| formula | symmetry | system | theory | remark | theoretical bandgap [eV] |
|---|---|---|---|---|---|
| MgTiIrGa | F-43m | +2% uniaxial strain along [111] | r2SCAN+SOC | - | 1.06 |
| Zr2PdAl3 | R-3m | - | HISS | - | 0.00 |
| Hf2GeN4 | #122 | - | hybrid DFT (HSE06) | - | 2.73 |
| ScInSe2 | #8 | - | hybrid DFT (HSE06) | doubtful | 0.73 |
| MgBe4S2Se3 | #160 | - | hybrid DFT (HSE06) | - | 3.53 |
| B2NP | #26 | biaxially strained by -3.6% in the (100) plane, cell otherwise fixed | DD-r2SCANH | - | 1.37 |
| Na2YBiTe4 | #10 | biaxially strained by +2% in the (100) plane, cell otherwise fixed | DFT (PBEsol) | - | 1.26 |
| Lu2C3N6 | R-3c | - | hybrid DFT (HSE06) | - | 5.43 |